Compound	Space group	Theory	Remark	Average distance from the B site to its first coordination shell [Å]
In5BNAs5	Cm	r²SCAN	-	1.470
monoclinic B5 N1 P1 Sb3	Cm	r²SCAN	-	2.060
trigonal Al2 B2 N1 P3	P3m1	r²SCAN	doubtful: the result may have an error that comes from the set-up or the analysis	1.927